Simulation summary

Crystal	System	Theory	Remark	Result
Ru(0001) with a (2×2) overlayer of 0.25 ML O in hcp hollow sites	reaction MoCl5 → MoCl4* + Cl* at a full inhibitor layer of (dimethylamino)trimethylsilane (bound by SiMe3(NMe2) → SiC3H9* + C2H6N*; 1.1 per nm²), less one molecule per cell,, surface cell area 1.76 nm², p = 10 Pa	transition-state theory on r²SCAN+rVV10	not checked against measurements; an unconfirmed saddle; other bonds change too; the product can fall back, so it assumes a further step that takes 1 s; with estimated vibrations	log10 of the net rate per site in s⁻¹, ignoring competing reactions (250 °C) 3.7; log10 of the net rate per site in s⁻¹, ignoring competing reactions (400 °C) 3.1; log10 of the net rate per site in s⁻¹, ignoring competing reactions (550 °C) 2.7
a-HfO2 with 6.7 F/nm²	reaction [C2H6N]* + MoO2Cl2 → Cl* + [C2H6N]MoO2Cl at a full inhibitor layer of (dimethylamino)trimethylsilane (bound by SiMe3(NMe2) + F* → C2H6N* + SiC3H9F; 2.5 per nm²), less one molecule per cell,, 1.19 nm² periodic slab model	r²SCAN+rVV10	not checked against measurements; one patch of a glass that a learned potential made; the slab has a lower form	transition-state energy (relative to the separated reactants) 0.74 eV; activation barrier (from the adsorbed state) 2.17 eV
bare TiN(100) surface	reaction [C2H5S]* + Ru(EtCp)2 → EtCp* + [C2H5S]Ru(EtCp) (Ru(EtCp)2 = bis(ethylcyclopentadienyl)ruthenium) at a full inhibitor layer of diethyl sulfide (bound by Et2S → C2H5S* + C2H5*; 2.2 per nm²), surface cell area 1.78 nm², p = 10 Pa	transition-state theory on r²SCAN+rVV10	not checked against measurements; an unconfirmed saddle; the product can fall back, so it assumes a further step that takes 1 s; the separated products may be too high; with estimated vibrations	log10 of the net rate per site in s⁻¹, ignoring competing reactions (150 °C) -21.7; log10 of the net rate per site in s⁻¹, ignoring competing reactions (250 °C) -20.1; log10 of the net rate per site in s⁻¹, ignoring competing reactions (350 °C) -17.1
clean (111) surface of copper	reaction HfCp2Me2 → Hf(C5H5)2Me* + Me* (HfCp2Me2 = bis(cyclopentadienyl)dimethylhafnium) at a full inhibitor layer of 3-hexyne (bound by hexyne → C6H9* + ½ H2; 2.7 per nm²), surface cell area 1.48 nm², p = 10 Pa	transition-state theory on rev-vdW-DF2//r²SCAN+rVV10	not checked against measurements; from a constrained structure, not a true saddle; the inhibitors move aside, over an unknown barrier; with estimated vibrations	Arrhenius activation energy of the reaction from the adsorbed state (250 °C) 1.61 eV; log10 of the rate constant of the reaction from the adsorbed state in s⁻¹ (250 °C) -3.5; log10 of the forward rate per site in s⁻¹, ignoring the reverse reaction (250 °C) -13.4
amorphous SiO2 with 4.1 OH per nm²	reaction O-[C3H9Si]* + GaMe3 → O-GaMe2* + [C3H9Si]Me (GaMe3 = trimethylgallium) at a full inhibitor layer of (dimethylamino)trimethylsilane (bound by SiMe3(NMe2) + H* → SiC3H9* + C2H7N; 2.8 per nm²), 1.45 nm² cell, gas at 10 Pa	transition-state theory on optB88-vdW//r²SCAN+rVV10	not checked against measurements; one patch of a glass that a learned potential made; the slab has a lower form; with estimated vibrations	log10 of the rate constant of the reaction from the adsorbed state in s⁻¹ (250 °C) -12.6
clean (110) surface of tungsten	reaction Mo(NtBu)2(NMe2)2 → Mo(NtBu)2(NMe2)* + NMe2* (Mo(NtBu)2(NMe2)2 = bis(tert-butylimido)bis(dimethylamido)molybdenum) at a full inhibitor layer of aniline (bound by aniline → C6H6N* + ½ H2; 2.7 per nm²), less one molecule per cell,, 1.48 nm² periodic slab model	r²SCAN+rVV10	an unconfirmed saddle	reacting Mo-N distance at the transition state 2.86 Å; reacting Mo-W distance at the transition state 3.82 Å; reacting N-W distance at the transition state 2.19 Å